Simulation summary

At the r2SCAN level, the (100) surface plane of SrTiO3 (Pm-3m) (cubic perovskite structure, 15.6 Å slab, relaxed in the 1×1 cell, cut between atomic planes 1.95 Å apart, with Sr and O outermost on one side and Ti and O on the other, on the side cut with Ti and O outermost, for the O atom 1.94 Å below the outermost atom) (remark: in r2SCAN the structure is unstable, or nearly so, even before it's strained; may depend on the slab's thickness) shows an outward displacement from the ideal bulk position of 0.00 Å, a lateral displacement relative to the bulk-terminated position of 0.03 Å, a partial charge from Bader analysis of -1.28 e and a closest O-Ti contact of 1.837 Å.
At the rev-vdW-DF2//r2SCAN+rVV10 level, phenol adsorbed on amorphous Al2O3 with 7.2 OH per nm² (molecular adsorption, coverage 0.90 nm⁻²) (remark: not checked against measurements; one small patch, and a learned potential made the glass; the surface is metastable, as it has a lower form) shows an E_ads (negative for stable adsorption) of -1.08 eV.